- BiFS2Sr (space group P4/nmm), missing bismuth atom, at the allowed chemical potentials that minimize its formation energy: r2SCAN+rVV10 with HSE06 band edges (remark: By its imaginary polar vibration the perfect crystal would distort at 0 K, and these numbers are for the undistorted form) ΔE_f(q = +3) with the Fermi energy at the VBM -0.03 eV, ΔE_f(q = +2) with the Fermi energy at the VBM 0.37 eV, ΔE_f(q = +1) with the Fermi energy at the VBM 0.51 eV, ΔE_f(q = 0) with the Fermi energy at the VBM 1.40 eV, ΔE_f(q = -1) with the Fermi energy at the VBM 1.71 eV, ΔE_f(q = -2) with the Fermi energy at the VBM 3.21 eV
- Na4HgP2 (space group R-3m), Hg on Na's site, site 6c at 0 0 0.4: r2SCAN+rVV10 with HSE06 band edges number of unpaired electrons in the +1 charge state 0.00, number of unpaired electrons in the 0 charge state 1, number of unpaired electrons in the -1 charge state 0.00
- Nb0.25Ta0.75FeP (space group Pnma), configurationally random alloy: r²SCAN E_form -0.7 eV per atom
- 4H-silicon carbide, hydrogen–nitrogen complex (H_i–N_C): HSE E_bind (Fermi energy at the valence band edge, > 0 is attractive) -0.44 eV, E_bind (Fermi energy at mid-gap, > 0 is attractive) 0.34 eV, E_bind (Fermi energy at the conduction band edge, > 0 is attractive) 0.74 eV, E_bind (neutral defects, > 0 is attractive) 2.68 eV
- β-gallium(II) sulfide (space group P6_3/mmc), substitutional arsenic on the sulfur site: HSE ε(-/0) − E_v 0.54 eV, E_c − ε(-/0) 1.86 eV
- Hg2Y(10-11) surface (space group P6/mmm), top layer Hg, then Y: r²SCAN directionally averaged tensile surface stress 0.8 N/m
- MgO4Sc2(111) surface (space group Fd-3m), top layer half a plane of Sc, then Mg: r²SCAN energy of occupied surface states above the valence band maximum 0.53 eV, onset of empty surface states below the bulk CB edge 1.51 eV, directionally averaged tensile surface stress -1.9 N/m
- CdSe8Zn7(210) surface (space group F-43m), top layer 2 Se (out of 3 Se), then 4 Zn, from the bulk band edges: r²SCAN CBM depth below vacuum 4.8 eV
- CsSeCN (space group Pnma), (100) surface, ending in Se over CsC, from the bulk band edges: r2SCAN+rVV10 CBM depth below vacuum 1.3 eV
- La4Bi2S9 (space group Pnma), S vacancy, site 4c at 0.5 0.25 0.61: r2SCAN+rVV10 with HSE06 band edges (remark: further charges may be stable) zero-phonon transition energy for hole capture by the q = 0 defect 1.00 eV, relaxation energy E_rel (hole capture, initial charge 0) 0.49 eV, mean phonon energy of the q → q + 1 hole-capture transition with q = 0 20 meV, S (Huang–Rhys, lower bound) for h⁺ capture at q = 0 24.3, classical hole capture barrier from the configuration coordinate diagram (initial charge 0) 0.13 eV, PL peak position for radiative hole capture by the 0 charge state 0.51 eV
- C-type scandium oxide, vacancy–fluorine complex (v_Sc–F_O): PBE0 (remark: the host may rearrange around F_O–v_Sc(+2); the host may rearrange around v_Sc(+1)) E_bind ((F_O-v_Sc)^{2+} from F_O^{+} + v_Sc^{+}, > 0 is attractive) 0.61 eV
- strontium orthogermanate (space group P2_1/c), substitutional arsenic on the germanium site: r2SCAN with HSE06 band edges ε(-/+) − E_v 4.03 eV, E_c − ε(-/+) 1.49 eV
- gamma-germanium nitride(110) surface, top layer half a plane of N, then half a plane of Ge, half a plane of N and Ge2N2, from the bulk band edges: r²SCAN CBM depth below vacuum 4.7 eV
- SiTe2 (space group P21/c): r2SCAN+rVV10 E_exf per unit area 17.9 meV/Å², exfoliation energy E_exf 92 meV/atom, depth of the monolayer valence band maximum below the vacuum level 5.41 eV
- B-niobium pentoxide(111) surface, top layer O, then O and O, from the bulk band edges: r²SCAN ionization energy 7.5 eV; vs experimental value: Nb2O5 (phase not stated): ionisation energy = 7.79 eV
- Ba2GaNbO6 (space group Fm-3m), N on O's site: DD-RSH-CAM ε(0/+) − E_v 2.29 eV, E_c − ε(0/+) 3.54 eV, ε(-/0) − E_v 2.39 eV, E_c − ε(-/0) 3.44 eV
- β-cristobalite silica (space group Fd-3m): r²SCAN nearest-neighbour Si–O distance 1.60 Å
- GaLa3Se7Zn (space group P6_3), substitutional nickel on the zinc site: r2SCAN+rVV10 with HSE06 band edges zero-phonon transition energy for hole capture by the q = -2 defect 1.48 eV, relaxation energy E_rel (hole capture, initial charge -2) 0.32 eV, mean phonon energy of the q → q + 1 hole-capture transition with q = -2 19 meV, S (Huang–Rhys, lower bound) for h⁺ capture at q = -2 16.6, classical hole capture barrier from the configuration coordinate diagram (initial charge -2) 1.07 eV, PL peak position for radiative hole capture by the -2 charge state 1.16 eV
- GdTe2Tl(0001) surface (space group R-3m), top layer half a plane of Tl, then Te: r2SCAN+rVV10 surface formation energy 0.3 J m⁻²
- w-aluminum nitride, magnesium–beryllium complex (Mg_Al–Be_Al): r²SCAN ε(0/+) − E_v -0.22 eV, ε(-/0) − E_v 0.27 eV, ε(2-/-) − E_v 1.20 eV
- PSbSr2Zn (space group P2_1/m), substitutional carbon on the phosphorus site: r2SCAN+rVV10 with HSE06 band edges number of unpaired electrons in the 0 charge state 1, number of unpaired electrons in the -1 charge state 0.00
- InSbSe3(103) surface (space group Pnma), top layer Se, then Sb, Se, 2 Se, Se, InSe and Sb, from the bulk band edges: HSE CBM depth below vacuum 4.0 eV
- AgAl5Fe4(101) surface (space group P4/mmm), top layer Fe, then Al: r²SCAN directionally averaged tensile surface stress 2.3 N/m
- CuAu-I ordered As2GaIn (space group P-4m2), missing indium atom, at the allowed chemical potentials that minimize its formation energy: r2SCAN+rVV10 with HSE06 band edges ΔE_f(q = -1) with the Fermi energy at the VBM 3.10 eV, ΔE_f(q = -2) with the Fermi energy at the VBM 3.37 eV, ΔE_f(q = -3) with the Fermi energy at the VBM 4.12 eV
- Zn0.25Mg0.75GeP2 (space group I-42d), configurationally random alloy: HSE calculated energy gap 2.1 eV
- BaP4Te2 (space group Pnma), substitutional selenium on the phosphorus site, crystallographic site 4c, frac. coords. [0.1, 0.25, 0.67]: HSE ε(-/+) − E_v 1.04 eV, E_c − ε(-/+) 0.67 eV
- BiLuO3 (space group C2/c), bismuth-on-lutetium antisite, 4c site at fractional coordinates (0.25, 0.25, 0), growth optimized for forming this defect: r2SCAN with HSE06 band edges (remark: further charges may be stable) ΔE_f(q = +2) with the Fermi energy at the VBM -2.90 eV, ΔE_f(q = +1) with the Fermi energy at the VBM -1.04 eV, ΔE_f(q = 0) with the Fermi energy at the VBM 0.54 eV
- As2Ba5Sb5 (space group C2/m), neutral missing arsenic atom, As-rich chemical potentials: r2SCAN+rVV10 formation energy 0.2 eV
- Cd2MgTe4Zn (space group I-4), missing magnesium atom, at the allowed chemical potentials that minimize its formation energy: r2SCAN+rVV10 with HSE06 band edges (remark: further charges may be stable) ΔH_f (E_F = E_VBM + E_g/2) 1.04 eV
- MgO5Te2(001) surface (space group Pbcn), top layer Te, then O: r²SCAN directionally averaged tensile surface stress 0.4 N/m
- TeZr3 (space group I-4), Al at infinite dilution: r²SCAN (remark: it replaces Te; with a chemical potential of -2.31 eV for the replaced atom) dissolution energy from the elemental solute -1.31 eV
- B4CaS7 (space group Pmn2_1), substitutional chlorine on the sulfur site, Wyckoff position 4b at (0.12, 0.33, 0.47), most favourable chemical potential limit for the defect: r2SCAN with HSE06 band edges ΔH_f (E_F = E_VBM + E_g/2) 1.81 eV